We ran LDA on Sn at the Al position (site 1 of 2) in trigonal Sc₉Al₃O₂ in P3̄m1, No. 164 (substitution level 1/6) (remark: doubtful: it includes the strain energy of another functional's geometry) and found that its ΔE_sub is -0.75 eV.